Simulation summary

1. a-GaZnO (Ga:Zn = 5:1), O atom (bonded to 2 Ga and 1 Zn; 3.79 Å from the defect) at an O vacancy with one H 2.4 Å away (charge -1; as H on metal; the missing O was bonded to 3 Ga; the metals nearest to the vacant site are Ga at 1.5 Å, Ga at 1.7 Å, Ga at 2.1 Å, Ga at 3.1 Å and Zn at 3.4 Å): r2SCAN meta-GGA (remark: not checked against measurements; a learned potential made the glass; metals trap two of the electrons; without the cell's charged background, about 0.2 eV higher per unit of positive charge; with the core hole its sign may differ) initial-state O 1s binding-energy shift (relative to its element's mean in the defect-free film) -0.37 eV, initial-state O 1s binding-energy shift (relative to the same atom without the defect) -0.01 eV
2. amorphous In-Ga oxide (In:Ga = 1:5), O atom (bonded to 3 Ga; 2.55 Å from the defect) at an O vacancy (charge +2; the missing O was bonded to 3 Ga; nearest metals Ga at 2.2 Å, Ga at 2.6 Å, Ga at 2.9 Å, Ga at 3.1 Å and Ga at 3.1 Å): r2SCAN meta-GGA (remark: not checked against measurements; a learned potential made the glass; without the cell's charged background, about 0.2 eV higher per unit of positive charge; with the core hole its sign may differ) initial-state O 1s binding-energy shift (relative to its element's mean in the defect-free film) 1.23 eV, initial-state O 1s binding-energy shift (relative to the same atom without the defect) 0.52 eV
3. amorphous In-Ga-Zn oxide (In:Ga:Zn = 2:3:1), O atom (bonded to 1 In and 2 Ga; 2.85 Å from the defect) at an O vacancy with one H 2.5 Å away (charge -1; as H on metal; the missing O was bonded to 2 Ga and 1 Zn; the metals nearest to the vacant site are Ga at 1.4 Å, Zn at 1.6 Å, Ga at 2.9 Å, Ga at 3.4 Å and Zn at 3.4 Å): r2SCAN meta-GGA (remark: not checked against measurements; a learned potential made the glass; metals trap two of the electrons, and in HSE06 such forms are almost never as stable as charge +1; without the cell's charged background, about 0.2 eV higher per unit of positive charge; with the core hole its sign may differ) initial-state O 1s binding-energy shift (relative to its element's mean in the defect-free film) 0.08 eV, initial-state O 1s binding-energy shift (relative to the same atom without the defect) -0.44 eV
4. amorphous 5:1:3 indium-gallium-zinc oxide, O atom (bonded to 1 In and 3 Zn; 3.84 Å from the defect) at an O vacancy holding one H (charge -1; as H on metal; the missing O was bonded to 3 In and 1 Zn; nearest metals In at 2.0 Å, In at 2.0 Å, Zn at 2.3 Å, In at 2.5 Å and In at 3.7 Å): r2SCAN meta-GGA (remark: not checked against measurements; a learned potential made the glass; it may ionize in a larger cell; metals trap two of the electrons, and in HSE06 such forms are almost never as stable as charge +1; without the cell's charged background, about 0.2 eV higher per unit of positive charge; with the core hole its sign may differ) initial-state O 1s binding-energy shift (relative to its element's mean in the defect-free film) -0.12 eV, initial-state O 1s binding-energy shift (relative to the same atom without the defect) -0.03 eV
5. a-InGaO (In:Ga = 1:2), O atom (neighbours Ga at 1.80 Å (which has 4 O), Ga at 1.86 Å (4 O), In at 2.22 Å (5 O)), quenched, defect-free, sample ID 8: r2SCAN meta-GGA (remark: not checked against measurements; a learned potential made the glass) initial-state O 1s binding-energy shift (relative to its element's mean in the defect-free film) -0.22 eV
6. amorphous 4:1:1 indium-gallium-zinc oxide, O atom (bonded to 4 In; 2.72 Å from the defect) at an O vacancy holding one H (charge -1; as H on metal; the missing O was bonded to 3 In; nearest metals In at 1.4 Å, In at 2.2 Å, In at 2.6 Å, In at 3.6 Å and Ga at 3.8 Å): r2SCAN meta-GGA (remark: not checked against measurements; a learned potential made the glass; metals trap two of the electrons, and in HSE06 such forms are almost never as stable as charge +1; includes a lasting rearrangement of the glass; without the cell's charged background, about 0.2 eV higher per unit of positive charge; with the core hole its sign may differ) initial-state O 1s binding-energy shift (relative to its element's mean in the defect-free film) -0.34 eV, initial-state O 1s binding-energy shift (relative to the same atom without the defect) 0.04 eV
7. amorphous Ga-Zn oxide (Ga:Zn = 1:1), O atom (bonded to 2 Ga and 1 Zn; 3.99 Å from the defect) at interstitial H (charge -1; as a hydroxyl; nearest metals Ga at 2.5 Å, Zn at 2.6 Å, Zn at 2.8 Å, Zn at 2.8 Å and Ga at 3.1 Å): r2SCAN meta-GGA (remark: not checked against measurements; a learned potential made the glass; metals trap two of the electrons; includes a lasting rearrangement of the glass; without the cell's charged background, about 0.2 eV higher per unit of positive charge; with the core hole its sign may differ) initial-state O 1s binding-energy shift (relative to its element's mean in the defect-free film) 0.21 eV, initial-state O 1s binding-energy shift (relative to the same atom without the defect) 0.14 eV
8. amorphous In-Ga oxide (In:Ga = 2:1), interstitial H (charge +1): r2SCAN meta-GGA (remark: not checked against measurements; a learned potential made the glass; without the cell's charged background, about 0.2 eV higher per unit of positive charge; with the core hole its sign may differ; some sites include a lasting rearrangement of the glass) initial-state O 1s binding-energy shift (averaged over the O other than a hydroxyl's within 4 Å of the defect, relative to the same atoms without it, mean over 33 sites) 0.08 eV, initial-state O 1s binding-energy shift (averaged over the O other than a hydroxyl's within 4 Å of the defect, relative to the same atoms without it, lowest of 33 sites) -0.10 eV, initial-state O 1s binding-energy shift (averaged over the O other than a hydroxyl's within 4 Å of the defect, relative to the same atoms without it, highest of 33 sites) 0.22 eV
9. a-InZnO (In:Zn = 1:1), O atom (bonded to 4 In; 3.99 Å from the defect) at interstitial H (charge +1; as a hydroxyl; nearest metals Zn at 2.2 Å, In at 2.6 Å, In at 2.7 Å, In at 2.7 Å and In at 2.9 Å): r2SCAN meta-GGA (remark: not checked against measurements; a learned potential made the glass; without the cell's charged background, about 0.2 eV higher per unit of positive charge; with the core hole its sign may differ) initial-state O 1s binding-energy shift (relative to its element's mean in the defect-free film) -0.46 eV, initial-state O 1s binding-energy shift (relative to the same atom without the defect) -0.03 eV
10. amorphous In-Zn oxide (In:Zn = 1:2), O atom (bonded to 1 In and 3 Zn; 3.98 Å from the defect) at interstitial H (charge -1; as H on metal; nearest metals Zn at 1.7 Å, Zn at 1.8 Å, In at 2.9 Å, Zn at 3.0 Å and Zn at 3.2 Å): r2SCAN meta-GGA (remark: not checked against measurements; a learned potential made the glass; usually not the lowest form at this charge; without the cell's charged background, about 0.2 eV higher per unit of positive charge; with the core hole its sign may differ) initial-state O 1s binding-energy shift (relative to its element's mean in the defect-free film) 0.05 eV, initial-state O 1s binding-energy shift (relative to the same atom without the defect) -0.04 eV
11. a-InGaZnO4, O atom (bonded to 1 In and 2 Ga; 2.81 Å from the defect) at an O vacancy with one H 2.6 Å away (charge -1; as H on metal; the missing O was bonded to 1 In, 1 Ga and 1 Zn; the metals nearest to the vacant site are In at 1.5 Å, Ga at 1.6 Å, Ga at 2.6 Å, Ga at 3.5 Å and Ga at 3.6 Å): r2SCAN meta-GGA (remark: not checked against measurements; a learned potential made the glass; the structure isn't a minimum in HSE06; metals trap two of the electrons, and in HSE06 such forms are almost never as stable as charge +1; without the cell's charged background, about 0.2 eV higher per unit of positive charge; with the core hole its sign may differ) initial-state O 1s binding-energy shift (relative to its element's mean in the defect-free film) -0.18 eV, initial-state O 1s binding-energy shift (relative to the same atom without the defect) -0.07 eV
12. amorphous 5:1:6 indium-gallium-zinc oxide, O atom (bonded to 3 In and 1 Zn; 3.22 Å from the defect) at interstitial H (charge +1; as a hydroxyl; nearest metals Zn at 2.4 Å, In at 2.5 Å, In at 2.6 Å, In at 2.7 Å and In at 3.0 Å): r2SCAN meta-GGA (remark: not checked against measurements; a learned potential made the glass; the structure isn't a minimum in HSE06; without the cell's charged background, about 0.2 eV higher per unit of positive charge; with the core hole its sign may differ) initial-state O 1s binding-energy shift (relative to its element's mean in the defect-free film) 0.15 eV, initial-state O 1s binding-energy shift (relative to the same atom without the defect) 0.08 eV